Calculated properties

Ir(EtCp) adsorbed on Si-terminated IrSi(011) (axes b < a < c); rev-vdW-DF2 (remark: this method missed its lab check); formation energy E_f with respect to solid iridium and gaseous CH₄ and H₂: 5.65 eV